Simulation summary

At the PBEsol level, Si: silicon with 1 C and 1 Si added, in charge state +2, structure a48461 shows an energy referenced to the starting point of -0.64 eV.